{"compound": "BaTlO6I", "space_group": "P312", "method": "HSE06+BSE", "binding energy of the lowest direct exciton [eV]": 0.720, "refractive index at 589 nm with excitons": 2.006}
{"compound": "M-fergusonite LuNbO4", "system": "+2% [010] uniaxial strain", "method": "HSE06+BSE", "remark": "doubtful", "binding energy of the lowest direct exciton [eV]": 0.828, "refractive index at 589 nm with excitons": 2.230}
{"compound": "C3H5N9", "space_group": "P-1", "system": "+2% (001) biaxial strain, out-of-plane dimension fixed", "method": "HSE06+BSE", "binding energy of the lowest direct exciton [eV]": 1.789, "energy of the lowest bright exciton [eV]": 3.604, "refractive index at 589 nm with excitons": 1.755}
{"compound": "GaFeTa2O8", "space_group": "Cm", "method": "HSE06+BSE", "binding energy of the lowest direct exciton [eV]": 1.060, "energy of the lowest bright exciton [eV]": 3.712, "refractive index at 589 nm with excitons": 2.078}